Computed values

crystal; symmetry; case; method; remark; result
Al2GeTe4; I-4; negative charge carriers (e⁻); HSE06 with spin–orbit coupling; -; "Seebeck coefficient α for a doping density of 1e+18/cm³ at 900 K -275 uV/K; Seebeck coefficient α for a doping density of 1e+19/cm³ at 900 K -440 uV/K; Seebeck coefficient α for a doping density of 1e+20/cm³ at 900 K -258 uV/K; Seebeck coefficient α for a doping density of 1e+21/cm³ at 900 K -110 uV/K"
InPO4·H2O; P-1; negative charge carriers (e⁻); r2SCAN with spin–orbit coupling; -; "Seebeck coefficient α for a doping density of 1e+18/cm³ at 900 K -539 uV/K; Seebeck coefficient α for a doping density of 1e+19/cm³ at 900 K -342 uV/K; Seebeck coefficient α for a doping density of 1e+20/cm³ at 900 K -160 uV/K"
Mg3WO6; P21/c; holes; r2SCAN with spin–orbit coupling; -; "Seebeck coefficient α for a doping density of 1e+18/cm³ at 900 K 860 uV/K; Seebeck coefficient α for a doping density of 1e+19/cm³ at 900 K 662 uV/K; Seebeck coefficient α for a doping density of 1e+20/cm³ at 900 K 464 uV/K; Seebeck coefficient α for a doping density of 1e+21/cm³ at 900 K 268 uV/K"
Cd4ZnS5; R3m; negative charge carriers (e⁻); HSE06 with spin–orbit coupling; -; "Seebeck coefficient α for a doping density of 1e+18/cm³ at 900 K -419 uV/K; Seebeck coefficient α for a doping density of 1e+19/cm³ at 900 K -228 uV/K; Seebeck coefficient α for a doping density of 1e+20/cm³ at 900 K -82 uV/K"
KMnO4; Pnma; negative charge carriers (e⁻); HSE06 with spin–orbit coupling; The electrons are so heavy that they may hop rather than move in bands, which the calculation assumes; "Seebeck coefficient α for a doping density of 1e+18/cm³ at 900 K -851 uV/K; Seebeck coefficient α for a doping density of 1e+19/cm³ at 900 K -652 uV/K; Seebeck coefficient α for a doping density of 1e+20/cm³ at 900 K -454 uV/K; Seebeck coefficient α for a doping density of 1e+21/cm³ at 900 K -255 uV/K"
Ba3MgGe2; Ibam; electrons; HSE06 with spin–orbit coupling; -; "Seebeck coefficient α for a doping density of 1e+18/cm³ at 900 K -159 uV/K; Seebeck coefficient α for a doping density of 1e+19/cm³ at 900 K -265 uV/K; Seebeck coefficient α for a doping density of 1e+20/cm³ at 900 K -219 uV/K; Seebeck coefficient α for a doping density of 1e+21/cm³ at 900 K -115 uV/K"
Cs2KSmCl6; Fm-3m; positive charge carriers (holes); HSE06; -; "Seebeck coefficient α for a doping density of 1e+18/cm³ at 900 K 834 uV/K; Seebeck coefficient α for a doping density of 1e+19/cm³ at 900 K 635 uV/K; Seebeck coefficient α for a doping density of 1e+20/cm³ at 900 K 437 uV/K; Seebeck coefficient α for a doping density of 1e+21/cm³ at 900 K 238 uV/K"
SnTeSe4; P2/m; positive charge carriers (holes); HSE06 with spin–orbit coupling; -; "Seebeck coefficient α for a doping density of 1e+18/cm³ at 900 K 26 uV/K; Seebeck coefficient α for a doping density of 1e+19/cm³ at 900 K 78 uV/K; Seebeck coefficient α for a doping density of 1e+20/cm³ at 900 K 274 uV/K; Seebeck coefficient α for a doping density of 1e+21/cm³ at 900 K 143 uV/K"
La2ZrO5; Pnma; electrons; r2SCAN with spin–orbit coupling; -; "Seebeck coefficient α for a doping density of 1e+18/cm³ at 900 K -765 uV/K; Seebeck coefficient α for a doping density of 1e+19/cm³ at 900 K -566 uV/K; Seebeck coefficient α for a doping density of 1e+20/cm³ at 900 K -368 uV/K; Seebeck coefficient α for a doping density of 1e+21/cm³ at 900 K -167 uV/K"
Y(NO3)3; P2_1/c; negative charge carriers (e⁻); r2SCAN with spin–orbit coupling; -; "Seebeck coefficient α for a doping density of 1e+18/cm³ at 900 K -741 uV/K; Seebeck coefficient α for a doping density of 1e+19/cm³ at 900 K -543 uV/K; Seebeck coefficient α for a doping density of 1e+20/cm³ at 900 K -345 uV/K; Seebeck coefficient α for a doping density of 1e+21/cm³ at 900 K -150 uV/K"
Zn2ScSbO6; R3; positive charge carriers (holes); HSE06 with spin–orbit coupling; -; "Seebeck coefficient α for a doping density of 1e+18/cm³ at 900 K 860 uV/K; Seebeck coefficient α for a doping density of 1e+19/cm³ at 900 K 662 uV/K; Seebeck coefficient α for a doping density of 1e+20/cm³ at 900 K 463 uV/K; Seebeck coefficient α for a doping density of 1e+21/cm³ at 900 K 265 uV/K"
BaSr5O6; C2/m; negative charge carriers (e⁻); HSE06 with spin–orbit coupling; -; "Seebeck coefficient α for a doping density of 1e+18/cm³ at 900 K -658 uV/K; Seebeck coefficient α for a doping density of 1e+19/cm³ at 900 K -460 uV/K; Seebeck coefficient α for a doping density of 1e+20/cm³ at 900 K -265 uV/K; Seebeck coefficient α for a doping density of 1e+21/cm³ at 900 K -95 uV/K"
Sr3P14; P2_1/c; positive charge carriers (holes); HSE06 with spin–orbit coupling; -; "Seebeck coefficient α for a doping density of 1e+18/cm³ at 900 K 788 uV/K; Seebeck coefficient α for a doping density of 1e+19/cm³ at 900 K 590 uV/K; Seebeck coefficient α for a doping density of 1e+20/cm³ at 900 K 391 uV/K; Seebeck coefficient α for a doping density of 1e+21/cm³ at 900 K 194 uV/K"
HoCuGe; P63/mmc; holes; r2SCAN with spin–orbit coupling; The undoped crystal's own electrons and holes change the coefficient by 10 μV/K or more up to 10²¹ per cm³ at 300 K, up to 10²¹ at 600 K and up to 10²¹ at 900 K, and the second set's often at heavier doping and lower temperature too. Those values, of which some even have their sign reversed, hang on the overlap, and on giving electrons and holes the same relaxation time. r2SCAN can close a real gap. In the DFT code and without spin-orbit coupling, HSE06 gives these bands no gap; "Seebeck coefficient α for a doping density of 1e+18/cm³ at 900 K -33 uV/K; Seebeck coefficient α for a doping density of 1e+19/cm³ at 900 K -33 uV/K; Seebeck coefficient α for a doping density of 1e+20/cm³ at 900 K -32 uV/K; Seebeck coefficient α for a doping density of 1e+21/cm³ at 900 K -19 uV/K"
AsSeI; P2_1/c; positive charge carriers (holes); r2SCAN with spin–orbit coupling; -; "Seebeck coefficient α for a doping density of 1e+18/cm³ at 900 K 751 uV/K; Seebeck coefficient α for a doping density of 1e+19/cm³ at 900 K 554 uV/K; Seebeck coefficient α for a doping density of 1e+20/cm³ at 900 K 356 uV/K; Seebeck coefficient α for a doping density of 1e+21/cm³ at 900 K 160 uV/K"
Na2SeO4; Fddd; positive charge carriers (holes); HSE06 with spin–orbit coupling; The holes are so heavy that they may hop rather than move in bands, which the calculation assumes; "Seebeck coefficient α for a doping density of 1e+18/cm³ at 900 K 847 uV/K; Seebeck coefficient α for a doping density of 1e+19/cm³ at 900 K 648 uV/K; Seebeck coefficient α for a doping density of 1e+20/cm³ at 900 K 450 uV/K; Seebeck coefficient α for a doping density of 1e+21/cm³ at 900 K 251 uV/K"
sinoite (Si2ON2); -; negative charge carriers (e⁻); HSE06 with spin–orbit coupling; -; "Seebeck coefficient α for a doping density of 1e+18/cm³ at 900 K -538 uV/K; Seebeck coefficient α for a doping density of 1e+19/cm³ at 900 K -341 uV/K; Seebeck coefficient α for a doping density of 1e+20/cm³ at 900 K -159 uV/K"
LuPt2B; P6222; electrons; HSE06 with spin–orbit coupling; -; "Seebeck coefficient α for a doping density of 1e+18/cm³ at 900 K 0 uV/K; Seebeck coefficient α for a doping density of 1e+19/cm³ at 900 K 0 uV/K; Seebeck coefficient α for a doping density of 1e+20/cm³ at 900 K -6 uV/K; Seebeck coefficient α for a doping density of 1e+21/cm³ at 900 K -61 uV/K"
BaSn2S3; P21/m; holes; HSE06 with spin–orbit coupling; -; "Seebeck coefficient α for a doping density of 1e+18/cm³ at 900 K 597 uV/K; Seebeck coefficient α for a doping density of 1e+19/cm³ at 900 K 399 uV/K; Seebeck coefficient α for a doping density of 1e+20/cm³ at 900 K 207 uV/K; Seebeck coefficient α for a doping density of 1e+21/cm³ at 900 K 50 uV/K"
Ba3Sn2O7; Cmmm; negative charge carriers (e⁻); r2SCAN with spin–orbit coupling; -; "Seebeck coefficient α for a doping density of 1e+18/cm³ at 900 K -500 uV/K; Seebeck coefficient α for a doping density of 1e+19/cm³ at 900 K -305 uV/K; Seebeck coefficient α for a doping density of 1e+20/cm³ at 900 K -131 uV/K"
Ba2V2O7; C2/m; electrons; HSE06 with spin–orbit coupling; -; "Seebeck coefficient α for a doping density of 1e+18/cm³ at 900 K -809 uV/K; Seebeck coefficient α for a doping density of 1e+19/cm³ at 900 K -611 uV/K; Seebeck coefficient α for a doping density of 1e+20/cm³ at 900 K -412 uV/K; Seebeck coefficient α for a doping density of 1e+21/cm³ at 900 K -214 uV/K"
Ba2PtZrO6; Fm-3m; negative charge carriers (e⁻); HSE06 with spin–orbit coupling; -; "Seebeck coefficient α for a doping density of 1e+18/cm³ at 900 K -725 uV/K; Seebeck coefficient α for a doping density of 1e+19/cm³ at 900 K -526 uV/K; Seebeck coefficient α for a doping density of 1e+20/cm³ at 900 K -328 uV/K; Seebeck coefficient α for a doping density of 1e+21/cm³ at 900 K -135 uV/K"
Li4Pt3Si; R32; electrons; r2SCAN with spin–orbit coupling; The undoped crystal's own electrons and holes change the coefficient by 10 μV/K or more up to 10²¹ per cm³ at 300 K, up to 10²¹ at 600 K and up to 10²¹ at 900 K, and the second set's often at heavier doping and lower temperature too. Those values, of which some even have their sign reversed, hang on the overlap, and on giving electrons and holes the same relaxation time. HSE06 gives these bands no gap; "Seebeck coefficient α for a doping density of 1e+18/cm³ at 900 K 2 uV/K; Seebeck coefficient α for a doping density of 1e+19/cm³ at 900 K 2 uV/K; Seebeck coefficient α for a doping density of 1e+20/cm³ at 900 K 2 uV/K; Seebeck coefficient α for a doping density of 1e+21/cm³ at 900 K 1 uV/K"
Hg3BeS4; I-42m; positive charge carriers (holes); HSE06 with spin–orbit coupling; -; "Seebeck coefficient α for a doping density of 1e+18/cm³ at 900 K 745 uV/K; Seebeck coefficient α for a doping density of 1e+19/cm³ at 900 K 548 uV/K; Seebeck coefficient α for a doping density of 1e+20/cm³ at 900 K 352 uV/K; Seebeck coefficient α for a doping density of 1e+21/cm³ at 900 K 174 uV/K"
AgB4O6F; C2; positive charge carriers (holes); r2SCAN with spin–orbit coupling; The holes are so heavy that they may hop rather than move in bands, which the calculation assumes; "Seebeck coefficient α for a doping density of 1e+18/cm³ at 900 K 843 uV/K; Seebeck coefficient α for a doping density of 1e+19/cm³ at 900 K 644 uV/K; Seebeck coefficient α for a doping density of 1e+20/cm³ at 900 K 445 uV/K; Seebeck coefficient α for a doping density of 1e+21/cm³ at 900 K 243 uV/K"
YRh3Si2; P6/mmm; negative charge carriers (e⁻); r2SCAN with spin–orbit coupling; The undoped crystal's own electrons and holes change the coefficient by 10 μV/K or more up to 10²¹ per cm³ at 300 K, up to 10²¹ at 600 K and up to 10²¹ at 900 K, and the second set's often at heavier doping and lower temperature too. Those values hang on the overlap, and on giving electrons and holes the same relaxation time. HSE06 gives these bands no gap; "Seebeck coefficient α for a doping density of 1e+18/cm³ at 900 K -7 uV/K; Seebeck coefficient α for a doping density of 1e+19/cm³ at 900 K -7 uV/K; Seebeck coefficient α for a doping density of 1e+20/cm³ at 900 K -7 uV/K; Seebeck coefficient α for a doping density of 1e+21/cm³ at 900 K -9 uV/K"
Y2MgF8; C2/m; positive charge carriers (holes); r2SCAN with spin–orbit coupling; The holes are so heavy that they may hop rather than move in bands, which the calculation assumes; "Seebeck coefficient α for a doping density of 1e+18/cm³ at 900 K 875 uV/K; Seebeck coefficient α for a doping density of 1e+19/cm³ at 900 K 677 uV/K; Seebeck coefficient α for a doping density of 1e+20/cm³ at 900 K 478 uV/K; Seebeck coefficient α for a doping density of 1e+21/cm³ at 900 K 279 uV/K"
AgZrF5; Immm; positive charge carriers (holes); r2SCAN with spin–orbit coupling; -; "Seebeck coefficient α for a doping density of 1e+18/cm³ at 900 K 824 uV/K; Seebeck coefficient α for a doping density of 1e+19/cm³ at 900 K 626 uV/K; Seebeck coefficient α for a doping density of 1e+20/cm³ at 900 K 427 uV/K; Seebeck coefficient α for a doping density of 1e+21/cm³ at 900 K 226 uV/K"
BaCaGa4O8; Imm2; positive charge carriers (holes); HSE06 with spin–orbit coupling; -; "Seebeck coefficient α for a doping density of 1e+18/cm³ at 900 K 835 uV/K; Seebeck coefficient α for a doping density of 1e+19/cm³ at 900 K 637 uV/K; Seebeck coefficient α for a doping density of 1e+20/cm³ at 900 K 439 uV/K; Seebeck coefficient α for a doping density of 1e+21/cm³ at 900 K 246 uV/K"
Ga2Se5; I4/m; negative charge carriers (e⁻); r2SCAN with spin–orbit coupling; -; "Seebeck coefficient α for a doping density of 1e+18/cm³ at 900 K -716 uV/K; Seebeck coefficient α for a doping density of 1e+19/cm³ at 900 K -518 uV/K; Seebeck coefficient α for a doping density of 1e+20/cm³ at 900 K -323 uV/K; Seebeck coefficient α for a doping density of 1e+21/cm³ at 900 K -142 uV/K"
MgBeSn2As4; I-4; holes; HSE06 with spin–orbit coupling; -; "Seebeck coefficient α for a doping density of 1e+18/cm³ at 900 K 631 uV/K; Seebeck coefficient α for a doping density of 1e+19/cm³ at 900 K 436 uV/K; Seebeck coefficient α for a doping density of 1e+20/cm³ at 900 K 250 uV/K; Seebeck coefficient α for a doping density of 1e+21/cm³ at 900 K 110 uV/K"
AgBiSnS3; P2_1/m; negative charge carriers (e⁻); HSE06 with spin–orbit coupling; -; "Seebeck coefficient α for a doping density of 1e+18/cm³ at 900 K -686 uV/K; Seebeck coefficient α for a doping density of 1e+19/cm³ at 900 K -505 uV/K; Seebeck coefficient α for a doping density of 1e+20/cm³ at 900 K -310 uV/K; Seebeck coefficient α for a doping density of 1e+21/cm³ at 900 K -130 uV/K"